First-principles data

compound & system & functional & remark & result \\
\hline
reaction of HF with YCl2(H2O)–OY(OH)2(H2O) (model compound for Y2O3) that cleaves the Y–O linkage in aqueous solution & pathway with the entering group first bound to the metal, at 1 M etchant with 3 more explicit waters & PBE0-D3(BJ)/SMD//B3LYP-D4 & this method missed its lab check; the change with temperature is unreliable; the metal has fewer neighbors than in many solids, so may react far more easily than its film; the metal may hold too few waters; ωB97M-V's barriers on metals are below measured ones; forms with a further bridge, which can be much lower, were left out & log10 of the Eyring rate constant per bond (s⁻¹) at 80 °C and 1 M etchant 7.4 \\
amorphous multicomponent oxide with In, Ga and Zn cations in a mole ratio of 3:1:1 & O atom (neighbours In at 2.09 Å (which has 5 O), In at 2.17 Å (5 O), In at 2.19 Å (5 O); 2.44 Å from the defect) at an O vacancy (charge +2; the missing O was bonded to 4 In; nearest metals In at 2.3 Å, In at 2.4 Å, In at 2.5 Å, In at 2.6 Å and In at 3.6 Å) & HSE06 ΔSCF on r2SCAN geometries & not checked against measurements; a learned potential made the glass; without the cell's charged background, about 0.2 eV higher per unit of positive charge & oxygen 1s core-level binding energy minus its mean value in the film without defects 0.25 eV \\
Al(CH3)2* + RuF5* -> Al(CH3)2F* + RuF4* on Al-terminated RuAl (100) & - & optB88-vdW//rev-vdW-DF2 & the same calculation in rev-vdW-DF2 missed its lab check; a lower minimum lies just before the saddle & E_a relative to separately adsorbed reactants 0.32 eV \\
α-quartz SiO2 & As–F complex (As(Si)–F(O)), charge -1, spin 1/2, about C1 symmetry, nucleus: O with 1 Si at 1.58 Å and 1 As at 2.04 Å, 2.04 Å from the atom with the most spin & HSE06 hybrid DFT & this charge is never the stable one & smallest-magnitude principal value of the ¹⁷O hyperfine tensor -21.8 MHz; oxygen-17 hyperfine interaction tensor eigenvalue with the middle absolute value -23.1 MHz; ¹⁷O principal hyperfine coupling constant (largest in magnitude) -54.4 MHz; core contribution to the ¹⁷O Fermi contact term 7.69 MHz \\
the gas-phase dissociative electron attachment e⁻ + IrH(PF3)4 → Ir(PF3)4⁻ + H & - & r2SCAN-D4//ωB97X-D3(BJ) & not checked against measurements & reaction threshold energy from thermochemistry at 0 K -0.42 eV \\
gaseous CH⁻ & triplet, anion of: methylidyne & r2SCAN-D4//ωB97X-D3(BJ) & the singlet is spin-contaminated, so the true gap is probably about twice this & electronic energy of the singlet state with respect to the triplet state 0.26 eV \\
pristine Pt(111) & reaction MoO2Cl2 → MoO2Cl* + Cl* at a full inhibitor layer of ethanol (bound by EtOH → C2H5O* + ½ H2; 4.2 per nm²), less one molecule per cell,, surface cell area 1.67 nm², p = 10 Pa & transition-state theory on rev-vdW-DF2//r2SCAN+rVV10 & not checked against measurements; a lower path may exist; from a constrained structure, not a true saddle; the top may be a constrained point on the way into the layer; with estimated vibrations & Arrhenius activation energy for reaction from the adsorbed state (400 °C) 0.87 eV; log10 of the surface reaction rate constant relative to the adsorbed state, k in s⁻¹, T = 400 °C 7.1; common logarithm of the rate coefficient for the reverse process (per second) at 400 °C 6.7; log10 of the forward rate per site in s⁻¹ at 400 °C, ignoring the reverse reaction -1.0 \\
gaseous PtF3 & name: platinum trifluoride & CCSD(T)//ωB97X-D3(BJ) & not checked against measurements & ionization energy without geometry relaxation 11.88 eV; E(neutral) − E(anion) with both at the neutral equilibrium geometry 3.62 eV; adiabatic electron affinity 3.93 eV; vertical electron detachment energy of the anion 4.25 eV \\
bare NiAl(110) & C atom (bonded to 3 H and C) of intact adsorbed acetic acid, coverage 1.08 per nm² & PBEsol ΔSCF on r2SCAN+rVV10 geometries & its lab check passed, but had no case like this; at best metastable, as a reacted form is lower; the hole is probably overscreened in this small cell; a charge-transfer final state, so the main line may lie higher & binding energy of the C 1s photoemission line (zero at the Fermi level, calibrated using one measured line) 286.31 eV \\
gas-phase reaction Ir(EtCp)(cod) → IrH(cod) + cyclo[C(CHCH3)CHCHCHCH] & cod: 1,5-cyclooctadiene & rev-vdW-DF2//PBE0-D3(BJ) & not checked against measurements & Δ_rH(298 K) 309.7 kJ/mol \\
amorphous Al2O3 with 7.2 OH per nm², carrying the product of MoCl5 → MoCl4* + Cl* (with one of the surface's O pulled off it and onto the Mo in the product's settled form, so that the unit has no bond to the surface) & reaction MoOCl4* + H2 → MoHCl4(OH)*, 1.11 nm² cell & r2SCAN+rVV10 & one patch of a glass that a learned potential made; the precursor's own reaction is doubtful; the slab has a lower form & QTAIM charge of the reacting O atom at the transition state -0.98 e; QTAIM charge of the reacting Mo atom at the transition state 2.17 e \\
amorphous multicomponent oxide with In, Ga and Zn cations in a mole ratio of 2:1:1 & O atom (bonded to 2 In and 1 Zn; 2.87 Å from the defect) at interstitial H (charge +1; as a hydroxyl; nearest metals Zn at 2.5 Å, Ga at 2.5 Å, In at 2.6 Å, Ga at 2.7 Å and In at 2.8 Å) & HSE06 on r2SCAN geometries & such values missed their lab check; a learned potential made the glass & ¹⁷O NMR quadrupolar coupling parameter C_Q 5.37 MHz \\
free-standing (112) slab of tetragonal (P42/nmc) ZrO2 with 8 cation layers & Miller indices referred to a 3.6 × 3.6 × 5.2 Å cell, clean surface & r2SCAN+rVV10 & not checked against measurements; it may have no barrier to the lower form; only metastable; the k-mesh can miss a band edge & ionization energy averaged over both surfaces 5.57 eV; mean of the top- and bottom-surface EAs 1.62 eV; theoretical energy band gap (counting any surface states) 3.95 eV \\
formation of the Br⁺ fragment ion from gaseous CrOBr2⁺ by neutral loss of CrOBr & - & ωB97M-V//ωB97X-D3(BJ) & not checked against measurements; spin-contaminated & energy of dissociation at 0 K 4.20 eV \\
O-site F dopant in amorphous InGaZnO (In/Ga/Zn = 4/1/1) & O site originally coordinated by two Ga (1.85, 1.87 Å) and one In (2.13 Å), Fermi level at the CBM, referenced to ½F2 and ½O2 & HSE06 hybrid DFT & a learned potential made the glass; not checked against measurements; one site in one model & E_f (q = +1) -0.83 eV \\
InGaZnO4 in the amorphous state & H atom (neighbours In at 1.97 Å (which has 5 O), In at 2.25 Å (5 O); nearest O at 2.64 and 2.79 Å) at an O vacancy holding one H (charge +1; as H on metal; the missing O was bonded to 3 In and 1 Ga; nearest metals In at 2.1 Å, In at 2.2 Å, Ga at 2.3 Å, In at 2.3 Å and Ga at 3.3 Å) & LAK on r2SCAN geometries & such values missed their lab check, which had only other elements; a learned potential made the glass & ²H quadrupole coupling constant C_Q 0.027 MHz; η_Q 0.50 \\
F-terminated Si(111) (one F per top-layer Si atom) & surface Si atom (bonded to 4 Si; 2.4 Å below the surface's top heavy atom; one of 9 alike) & PBEsol ΔSCF on r2SCAN+rVV10 geometries & an idealized termination & Si 2p3/2 core ionization energy (vacuum-level reference, calibrated using one measured peak) 105.79 eV; Si 2p3/2 core-level shift with respect to the substrate line -0.27 eV \\
sinoite (Si2ON2) & interstitial Pt atom, atoms exchanged with reservoirs of the pure elements & r2SCAN with HSE06 band edges & a lower state may be missing; not checked against measurements & formation energy with the Fermi level at midgap 4.49 eV; ground-state defect charge for E_F − E_V = E_g/2 0.00 e \\
bare Ru(0001) surface & surface Ru atom (bonded to H and 9 Ru; level with the adsorbate-free surface's top heavy atom; one of 3 alike) beside the adsorbed product of the step aniline → NHPh* + H* (aniline dissociates at a bond to H), adsorbate coverage of 0.99 per nm² & r2SCAN on r2SCAN+rVV10 geometries & the product may have lower forms & Bader effective charge of ruthenium in the ground state 0.02 e; Bader charge of Ru with the core hole (hole charge included) -0.27 e; spread of the Ru 3d5/2 initial-state shifts across like atoms (highest minus lowest) 0.09 eV \\
gaseous LaF2⁻ & singlet, anion of: lanthanum difluoride & ωB97X-D3(BJ) & the ion may have a lower form & centre-to-ligand La–F distance 2.168 angstrom; F–La–F valence angle 109 deg \\
Ir(211): SiH3OC(CH3)(CHC(CH3)(O))* -> SiH2OC(CH3)(CHC(CH3)(O))* + H* & - & r2SCAN+rVV10//rev-vdW-DF2 & the same calculation in rev-vdW-DF2 missed its lab check; it probably has a faster way to split; the saddle is mainly another motion than the bond's breaking & TS energy vs. gas-phase reactant -3.13 eV \\
SiCl4 adsorbed on chlorinated rutile TiO2(110), with 2.6 terminal Cl and 2.6 bridging Cl per nm² & coverage 0.87 per nm², intact & r2SCAN+rVV10 & - & shortest bond from adsorbate Cl to surface Ti 3.10 angstrom; maximum change in Si–Cl bond length upon adsorption 0.036 angstrom \\
gas-phase dissociative electron attachment e⁻ + SbH2(SMe) → SbH(SMe)⁻ + H & - & PBE0-D3(BJ)//ωB97X-D3(BJ) & not checked against measurements & reaction threshold energy from thermochemistry at 0 K 1.12 eV \\
gas-phase reaction TaF2(OH)3 → TaF2(OH)2 + OH & - & PBE0-D3(BJ) & not checked against measurements & bond dissociation enthalpy, ΔH_298 466.4 kJ/mol; ΔS(298 K, 1 bar) for the reaction 166 J/(mol K) \\